- tetragonal RbNa$_3$Li$_{12}$Ge$_4$O$_{16}$ (#87): DD-r²SCANH with spin-orbit coupling excess of the least direct gap over the band gap by DD-r2SCANH 0.07 eV
- SrGe(BO3)2 (R-3): DD-r²SCANH with spin-orbit coupling excess of the least direct gap over the band gap by DD-r2SCANH 0.31 eV
- KZn4P3 (R-3m): DD-r²SCANH with spin-orbit coupling excess of the least direct gap over the band gap by DD-r2SCANH 0.27 eV
- tetragonal ZnBe$_3$Te$_4$ (#121): DD-r²SCANH with spin-orbit coupling excess of the least direct gap over the band gap by DD-r2SCANH 0.00 eV
- rhombohedral Zn$_2$ScSbO$_6$ (#146): DD-r²SCANH with spin-orbit coupling excess of the least direct gap over the band gap by DD-r2SCANH 0.01 eV
- orthorhombic Sr$_2$La$_2$O$_5$ (#64): DD-r²SCANH with spin-orbit coupling excess of the least direct gap over the band gap by DD-r2SCANH 0.02 eV
- orthorhombic SrLaAgS$_3$ (#62): DD-r²SCANH with spin-orbit coupling excess of the least direct gap over the band gap by DD-r2SCANH 0.02 eV
- tetragonal Zn$_2$SiTe$_4$ (#82): DD-r²SCANH with spin-orbit coupling excess of the least direct gap over the band gap by DD-r2SCANH 0.20 eV
- orthorhombic CaYCuSe$_3$ (#63): DD-r²SCANH with spin-orbit coupling excess of the least direct gap over the band gap by DD-r2SCANH 0.27 eV
- trigonal BaZnO$_2$ (barium zincate) (#152): DD-r²SCANH with spin-orbit coupling excess of the least direct gap over the band gap by DD-r2SCANH 0.02 eV
- monoclinic LuTa$_3$O$_9$ (#11): DD-r²SCANH with spin-orbit coupling excess of the least direct gap over the band gap by DD-r2SCANH 0.13 eV
- AgCdInSe3 (C2221): DD-r²SCANH with spin-orbit coupling excess of the least direct gap over the band gap by DD-r2SCANH 0.00 eV